ZnGeO3 (space group Pnma) | DFT-r2SCAN | cell parameter a 5.083 angstrom | unit-cell parameter b 7.324 angstrom | c lattice constant 5.002 angstrom | ρ 6.635 g/cm3 | average nearest-neighbor distance 1.918 angstrom
GaTlSeTe (space group P-6m2, #187), ε_biax = -3% in the (0001) plane | r2SCAN+D3(BJ) | mean in-plane stress σ∥ (positive = tensile) -1.748 GPa
Ni2TeSe3 (space group R-3m) | rev-vdW-DF2 | formation energy from the elements -0.25 eV per atom
AgPdHf (space group I4mm, #107), -1% [110] uniaxial strain | DFT-r2SCAN | DOS within ~0.2 eV of EF 0.343 states/eV per atom | Fermi velocity averaged over the Fermi surface 5.646 10⁵ m/s | E_strain 1.348 meV atom⁻¹ | uniaxial stress (tension positive) -2.386 GPa